Formula, Symmetry, System, Theory, Remark, Result
gaseous Ru(iPrCp), -, name: (isopropylcyclopentadienyl)ruthenium, binary-encounter-Bethe (BEB) theory on G0W0 levels//ωB97X-D3(BJ), not checked against measurements, total EI cross section (50 eV) 29.8 Å²; total EI cross section (70 eV) 30.8 Å²; total EI cross section (100 eV) 29.5 Å²; total EI cross section (200 eV) 23.1 Å²; total EI cross section (500 eV) 13.4 Å²; total EI cross section (1000 eV) 8.10 Å²
"fluorinated wz-ZnO(10-10), 11.9 F nm⁻²", -, "ligand transfer F* + Zn(acac)2 → acac* + ZnF(acac), which hands acac to a top Zn atom (originally bonded to 4 F and 1 O), A = 1.34 nm² per surface cell", HSE06-D3(BJ)//r2SCAN+rVV10, "r2SCAN+rVV10 missed its lab check on barriers; a higher saddle may lie on the way; a lower path may exist; crowded by its periodic images; the saddle may be that of another motion; the surface is metastable, as it has a lower form", intrinsic activation energy (relative to the adsorbed reactant) 0.79 eV; apparent activation barrier relative to the separated reactants -0.71 eV; reverse barrier from the adsorbed products 0.93 eV
GaN, -, "Ga-site Hg, charge -1, atom: Ga with 4 N at 1.89 to 1.96 Å, 3.2 Å from the defect", PBEsol ΔSCF on r2SCAN geometries, "such values missed their lab check, which had only other elements", Ga 2p core-electron binding energy shift (ΔCEBE) relative to the pristine lattice -0.50 eV
amorphous In-Ga-Zn oxide (In:Ga:Zn = 1:3:6), -, "Zn atom (bonded to 4 O; 2.05 Å from the defect) at an O vacancy (charge +2; the missing O was bonded to 1 Ga and 3 Zn; nearest metals Zn at 2.0 Å, Zn at 2.0 Å, Ga at 2.2 Å, Zn at 2.8 Å and Ga at 3.0 Å)", HSE06 on r2SCAN geometries, "such values missed their lab check; a learned potential made the glass; includes a lasting rearrangement of the glass; the sign means little, as η is near 1", ⁶⁷Zn quadrupolar coupling constant C_Q -18.3 MHz
"O-covered Pt(111) (0.25 ML, fcc sites, 2×2)", -, "C atom (in C2H3O; bonded to O and C, and to O of the surface) of reacted acetic acid (split into C2H3O (on O and Pt) and OH (on Pt)), surface coverage 0.94 nm⁻²", PBEsol ΔSCF on r2SCAN+rVV10 geometries, not checked against measurements; other products may be lower, work-function-corrected C 1s BE shift (adsorbate-free surface Φ added) relative to C bonded to 2 O and C in gas-phase AcOH -2.40 eV
MgO, Fm-3m, "interstitial Fe, charge +3, 5 unpaired electrons, no free-carrier scattering, 1e20 defects/cm³", PBEsol (partly with r2SCAN force constants) + T-matrix and Boltzmann transport, the same calculation in r2SCAN missed its lab check on dopants that give free carriers; the defect's scattering is probably a little low; leaves out scattering by the defect's spin or reorientation, kL (T = 200 K) 38.2 W m⁻¹ K⁻¹; kL (T = 400 K) 23.9 W m⁻¹ K⁻¹; kL (T = 600 K) 17.2 W m⁻¹ K⁻¹
gaseous SiO(OH), -, name: hydroxooxosilicon, binary-encounter-Bethe (BEB) theory on G0W0 levels//ωB97X-D3(BJ), not checked against measurements, total EI cross section (12 eV) 0.118 Å²; total EI cross section (15 eV) 0.765 Å²; total EI cross section (20 eV) 2.13 Å²; total EI cross section (30 eV) 4.12 Å²; total EI cross section (50 eV) 5.93 Å²; total EI cross section (70 eV) 6.45 Å²
monoclinic ZrO2, P21/c, "Sb on Zr's site, net spin 0 μB at charge +1 and 1 μB at charge 0", DD-r2SCAN, "one charge is never the lowest (negative U); from an extrapolated curve; such barriers missed their lab check, and real ones can be far lower", "electron capture barrier Eb (classical, CCD, initial charge state q = +1) 0.08 eV"
"reconstructed, initially bare β-Si3N4(0001) surface with 1.3 HF/nm² adsorbed", -, A = 1.50 nm² per surface cell, HSE06//r2SCAN+rVV10, -, highest occupied state of the slab's upper half relative to the vacuum level -6.66 eV; E_LUMO − E_vac for the upper half of the slab -2.52 eV
gas-phase ligand-exchange reaction RuOF4 + Zn(C2H5)2 → RuO(C2H5)F3 + Zn(C2H5)F, -, -, ωB97X-D3(BJ), -, internuclear separation of the reacting Ru–F bond in the first reactant 1.83 angstrom; MBO of the reacting Ru–F bond in reactant 1 0.83; Hirshfeld charge of Ru in the first reactant 1.00 e; internuclear distance of the reacting Zn–C bond in the second reactant 1.96 angstrom; Zn–C Mayer bond order in the second reactant (reacting bond) 0.97; Hirshfeld (stockholder) charge of zinc in the second reactant 0.48 e
Σ9 (221)[1-10] symmetric tilt grain boundary in fcc Cu, -, "extension normal to the interface at 0 K, in-plane cell vectors frozen, 80-site bicrystal, minimum width 5.1 Å, interfaces 12 Å apart, 450 eV kinetic energy cutoff, strain relative to the solute-free bicrystal length, tensile stress positive", DFT (r2SCAN), -, normal stress σn (ε = 12%) 12.2 GPa; normal stress σn (ε = 15%) 13.1 GPa
amorphous Ga-Zn oxide (Ga:Zn = 5:1), -, "O atom (bonded to 3 Ga at 1.85 to 1.89 Å), defect-free, quenched sample 3", LAK on r2SCAN geometries, such values missed their lab check; a learned potential made the glass, ¹⁷O quadrupolar coupling constant C_Q 6.08 MHz
amorphous indium gallium oxide with an atomic In:Ga ratio of 1:5, -, "O atom (bonded to 3 Ga; 3.39 Å from the defect) at interstitial H (charge -1; as a hydroxyl; nearest metals Ga at 2.2 Å, Ga at 2.4 Å, In at 2.7 Å, In at 3.0 Å and Ga at 3.2 Å)", HSE06 on r2SCAN geometries, "such values missed their lab check; a learned potential made the glass; metals trap two of the electrons, and in HSE06 such forms are almost never as stable as charge +1; includes a lasting rearrangement of the glass", ¹⁷O quadrupolar coupling constant C_Q 5.52 MHz
Sc at the Σ7 (321)[-111] symmetric tilt grain boundary in bcc Mo, -, solute coverage of one atom per 0.93 nm², DFT (r2SCAN), this method missed its lab check, "segregation energy at the most stable site, relative to a substitutional site in bulk Mo (negative = favorable segregation) -0.76 eV"
(11-21) symmetric tilt grain boundary about [1-100] in h.c.p. Ru, -, "extension normal to the interface at 0 K, in-plane cell vectors frozen, 40-site bicrystal, minimum width 4.7 Å, interfaces 13 Å apart, 450 eV kinetic energy cutoff, strain relative to the solute-free bicrystal length, tensile stress positive", DFT (PBEsol), -, normal stress σn (ε = 0%) 0.1 GPa; normal stress σn (ε = 3%) 15.5 GPa; normal stress σn (ε = 6%) 26.9 GPa; normal stress σn (ε = 9%) 34.6 GPa; normal stress σn (ε = 12%) 38.1 GPa; normal stress σn (ε = 12.75%) 38.0 GPa
"Ge(100)-(2×1), with one SH and one H on each dimer, and every SH on the same side of the row", -, "band of the S-H stretch of SH bonded to Ge (one mode per cell) at the reacting site before the step S-H* + SiMe3(NMe2) → S-SiMe3* + HNMe2, 1.3 nm² cell", rev-vdW-DF2, -, mean bond distance of the stretching bonds 1.359 angstrom